r²SCAN predicts that AlSbO4 (aluminum antimonate) (R32) has a net magnetic moment of 0.00 μB per atom. r²SCAN gives GaB (Fmmm) a net magnetic moment of 0.00 μB per atom. r2SCAN+U gives CaCoO2 (P63mc) a net magnetic moment of 0.00 μB per atom. r²SCAN gives K3SrF5 (P4/nmm) a net magnetic moment of 0.00 μB per atom. r²SCAN predicts that Os12Ir5B17 (P3m1) has a net magnetic moment of 0.00 μB per atom. r²SCAN predicts that YFeIr (Cmcm) has a net magnetic moment of 0.00 μB per atom. r²SCAN gives Hf6V2Ge (P63/mmc) a net magnetic moment of 0.00 μB per atom. r2SCAN+rVV10 predicts that AgNiPS4 (P21/m) has a net magnetic moment of 0.00 μB per atom.